| Formula | Space group | System | Method | Remark | Result |
|---|---|---|---|---|---|
| 4H-SiC | P63mc | Ge migration by the vacancy mechanism, path: the lowest for long-range travel within one plane, on Si's site, paired with a vacancy of Si, charge -2 | HSE06 | a rival form or path lies close; the pair may not be bound; the supercell may bias an open shell's anisotropy; not checked against measurements | lowest principal value of the saddle's elastic dipole less the ground state's orientation average (positive if it expands the crystal) -15.7 eV; middle principal value of the saddle's elastic dipole less the ground state's orientation average (positive if it expands the crystal) -2.3 eV; highest principal value of the saddle's elastic dipole less the ground state's orientation average (positive if it expands the crystal) 13.3 eV |
| interstitial H in amorphous In-Ga-Sn-Zn oxide (In:Ga:Sn:Zn = 2:1:1:2) | - | total charge -1, r(H–In)₁ = 1.87 Å, r(H–In)₂ = 2.16 Å, r(H···O) = 2.36 Å to the nearest O | r2SCAN | a learned potential made the glass; this method's wavenumbers just missed their lab check | highest harmonic wavenumber of H 1385 cm-1; Bader charge of H -0.46 e |
| hexagonal tantalum aluminum carbide Ta₄AlC₃ | P6₃/mmc | DFT-r2SCAN optimised crystal structure | r2SCAN+SOC | - | mean Fermi velocity 4.28 ×10⁵ m/s |
| a-Al₂O₃ with an OH site density of 7.2 sites/nm² | - | reaction O-H* + Mo(NtBu)2(NMe2)2 → O-Mo(NtBu)2(NMe2)* + HNMe2 (Mo(NtBu)2(NMe2)2 = bis(tert-butylimido)bis(dimethylamido)molybdenum) at a full inhibitor layer of acetylacetone (enol) (bound by Hacac + OH* → C5H7O2* + H2O; 3.6 per nm²), slab cell with a surface area of 1.11 nm² | HSE06-D3(BJ)//r2SCAN+rVV10 | not checked against measurements; a surface atom is drawn up, over an unknown barrier; an unconfirmed saddle; crowded by its periodic images; one patch of a glass that a learned potential made; the slab has a lower form | activation barrier (from the adsorbed state) 1.91 eV |
| gaseous TiCpH⁻ | - | quartet, anion of: (cyclopentadienyl)hydridotitanium | B2GP-PLYP-D3(BJ)//ωB97X-D3(BJ) | the doublet is spin-contaminated, so the true gap may differ much; a ground state's spin is unsure; more diffuse functions might bind the anion more | electronic energy of the doublet relative to the quartet 0.21 eV |
| elementary step SiBrN(CH₃)₂* + * → N(CH₃)₂* + SiBr* on Si-terminated TiSi₂(111) in the C54 phase | - | - | rev-vdW-DF2 | this method missed its lab check | activation barrier from the adsorbed reactant 0.53 eV |
| hexagonal zirconium oxide Zr₃O | P6₃22 | DFT-r2SCAN optimised crystal structure | LAK + Boltzmann transport with a constant mean free path | the same calculation in r2SCAN missed its lab check; a component's sign depends on the scattering that is assumed; so anisotropic that a polycrystal's value can lie far from the mean | ordinary weak-field Hall coefficient at 295 K (negative if electron-like) (field along a) -2.91 ×10⁻¹⁰ m³/C; ordinary weak-field Hall coefficient at 295 K (negative if electron-like) (field along c) 8.76 ×10⁻¹⁰ m³/C; ordinary weak-field Hall coefficient at 295 K (negative if electron-like) (averaged over directions) 0.983 ×10⁻¹⁰ m³/C |
| free-standing Hf₀.₅Zr₀.₅O₂ slab (parent phase: polar orthorhombic Pca21, orientation: (001), cation layers: 6) | - | polar axis c, Hf and Zr in alternate planes, 1×2 cell, with 2 × (OH⁻ added on the positive face and H⁺ added on the negative face), doped with 2 Gd for Hf and 1 O vacancy per 53 Å² cell, dopants in the outermost cation layer at the polarization's negative face | LDA on r2SCAN+rVV10 geometries | the same calculation in r2SCAN+rVV10 missed its lab check; the doped film is only metastable with the dopants in the middle | segregation energy from the film's middle (negative if favorable) -0.568 eV per Gd |
| Ni-substituted Pbca Hf₀.₅Zr₀.₅O₂ (antipolar orthorhombic), Ni/(all cations) = 9.38%, compensating O vacancy site fraction = 4.69% | - | unstressed, disorder represented by a single Zr₁₅Hf₁₄Ni₃O₆₁ quasirandom cell | HSE06 on r2SCAN+rVV10 geometries | not checked against measurements; an electronic state is unsure | highest filled level relative to the polar Pca21 phase's (aligned at the anions) -0.25 eV; lowest empty level relative to the polar Pca21 phase's (aligned at the anions) -0.30 eV |
| wurtzite AlN with Sc on an Al site and O on an N site, paired, at the 180° domain wall on (112̄0) | - | armchair-type inversion boundary, defect complex of charge +1 at fractional coordinates (0.333, 0.667, 0) and (-0.333, 0.333, 0) of the nonpolar parent phase, one per 107 Å² of wall | HSE06 on r2SCAN+rVV10 geometries | not checked against measurements; uncorrected for its images' field, which can attract the wall | binding energy to the wall (positive if they attract) 0.156 eV; size of its energy difference between the two domains 0.000 eV |
| gaseous GaC2H8N, the monomer of Ga3(NMe2)3H6 | - | from the crystal with space group P21/c, 4 formula units per primitive cell | rev-vdW-DF2 | - | dipole moment 0.85 D; lowest harmonic wavenumber 175 cm-1 |
| stack of α-In2Se3 (fourfold side down), α-In2Se3 (fourfold side down) and α-In2Se3 (fourfold side up) (bottom to top) in AbBcA CbBaC AcBbA stacking | - | stacking sequence read from the bottom up, capital letters denote anions | HSE06-D3(BJ) on r2SCAN+rVV10 geometries | not checked against measurements | electrostatic potential step (vacuum above minus below) -1378.2 mV; out-of-plane 2D polarization (positive upward) -12.203 pC/m |
| Ga₂O₃ (amorphous) | - | Ga atom (with a share of the trapped electrons; neighbours O at 1.91, 1.95 and 2.01 Å; nearest metal Ga at 2.45 Å; 1.63 Å from the defect) at an O vacancy holding one H (charge -1; as H on metal; the missing O was bonded to 3 Ga; nearest metals Ga at 1.1 Å, Ga at 1.6 Å, Ga at 2.5 Å, Ga at 3.1 Å and Ga at 3.4 Å) | HSE06 on r2SCAN geometries | such values missed their lab check; a learned potential made the glass; metals trap two of the electrons, and in HSE06 such forms are almost never as stable as charge +1 | quadrupole coupling C_Q of ⁷¹Ga -27.5 MHz; field-gradient asymmetry η 0.43 |
| conversion of adsorbed Rh(CH₃)F₅ and adsorbed hydrogen into adsorbed RhF₅ and adsorbed CH₄ on Rh(111) | - | - | harmonic transition-state theory on r2SCAN+rVV10//rev-vdW-DF2 | the same calculation in rev-vdW-DF2 missed its lab check on barriers; may be too high, as its change with spin is borrowed; the saddle is only one stage's, and another may be higher; a much lower path may exist; DFT didn't follow the whole path; the slab's lower magnetic state isn't used | log10 of the backward rate constant in s⁻¹ (300 °C, per site at unit coverages) -5.4 |
| polar orthorhombic (Pca21) ZrO2 with La on 6.25% of the cation sites and compensating vacancies on 1.56% of the O sites, with the dopants filling adjacent cation planes in turn, normal to the polar phase's c axis | - | stress-free, Zr30La2O63 cell, single domain, axis 1 the long one and 3 along the polarization as counted from fluorite | r2SCAN+rVV10 | not checked against measurements | elastic constant C11 345 GPa; elastic constant C22 342 GPa; elastic constant C33 325 GPa; elastic constant C23 100 GPa; elastic constant C13 105 GPa; elastic constant C12 136 GPa |
| anatase TiO2 with 2 In for Ti and 1 W for Ti in 8 formula units | - | lowest arrangement found, stress-free, space group P1, the ideal anatase cell's axes a ≤ b | r2SCAN+rVV10 | not checked against measurements; from finite fields, so perhaps 2-3% low | optical permittivity along a 5.26; optical permittivity along b 5.15; optical permittivity along c 5.01 |
| a-SiO₂ with an OH site density of 4.1 sites/nm² | - | MoCl5 adsorbed on a full inhibitor layer of methanesulfonic acid (bound by MeSO3H + OH* → CH3SO3* + H2O; 3.4 per nm²), less one molecule per cell,, 1.45 nm² surface unit cell, gas-phase pressure of 10 Pa | transition-state theory on HSE06-D3(BJ)//r2SCAN+rVV10 | not checked against measurements; one patch of a glass that a learned potential made; the slab has a lower form; with estimated vibrations | log10 of the equilibrium fractional coverage by the intact molecule, ignoring reactions (400 °C) -6.8 |
| reaction Ru(cymene)(chd)* → Ru(cymene)* + chd* on Ru(0001) precovered with 5.0 H per nm² | - | 1.59 nm² cell, chd: 1,3-cyclohexadiene, cymene: p-cymene | RPBE//rev-vdW-DF2 | the search may have missed a lower arrangement of the layer; the path may rise further; any barrier to entering the layer is left out; only an estimate, as no saddle converged | energy of the transition state relative to the gas-phase reactant 2.21 eV |
| cubic iridium | Fm3̄m | freestanding 0.96-nm-thick (100)-oriented thin film, 5-layer slab | PBEsol on rescaled r2SCAN geometries | not checked against measurements | excess energy over the bulk crystal (0 K) 0.604 eV/atom; excess energy per nominal surface area (0 K) 3.29 J/m² |
| Si0.5Ge0.5(100)-(2×1), with one H on each dimer atom | - | (dimethylamino)trimethylsilane adsorbed, 1.22 nm² cell | transition-state theory on r2SCAN+rVV10 | not checked against measurements; one random arrangement of the alloy | log10 of the rate constant of molecular desorption in s⁻¹ (150 °C) 12.6 |
| Σ = 3 [11̄0] (557̄)//(1̄1̄3) asymmetrical tilt boundary in NaCl-type MgO | - | - | PBEsol | from thin grains and few k-points, so it can be tenths of an eV off; the two grains' band edges are offset, which narrows the gap | highest occupied level relative to the bulk valence band maximum 0.29 eV; lowest empty level relative to the bulk conduction band minimum -1.14 eV |
| gaseous Cd2(S2CNEt2)4 in the saturated vapor over solid Cd2(S2CNEt2)4 | - | molecular crystal, space group P21/c, 2 formula units per primitive cell | r2SCAN+rVV10//rev-vdW-DF2 | the same calculation in rev-vdW-DF2 missed its lab check on differences between like compounds; melting and decomposition are ignored | mole fraction (at the temperature where the vapor pressure is 1 Torr) 0.00014 |
| zircon-type ZrSiO₄ | - | As_O | G0W0@r2SCAN + r2SCAN relaxation energies | an unsure finite-size correction; the host's gap may be too narrow; not converged with the cell's size; not checked against measurements | transition level above valence band (+5/+3) 2.63 eV; transition level above valence band (+3/+1) 3.04 eV |
| a regular O atom near the interface of amorphous HfO2 on amorphous InGa3Zn2O8 | - | 5.5 Å into the amorphous HfO2 from interface 2, total charge +1, reaction: O-H → H on another O, sought towards the channel's middle | HISS + transition-state theory with a kT/h prefactor | one path at one site in one model; not checked against measurements | log10 of the zero-point-corrected reverse rate per second (at 125 °C) 3.5; log10 of the zero-point-corrected reverse rate per second (at 400 °C) 7.5 |